Within GGA-PBEsol, Au3AgBi2In2 (Pmmm) is found to have a mean distance from Bi to its 12 nearest neighbours of 3.141 Å.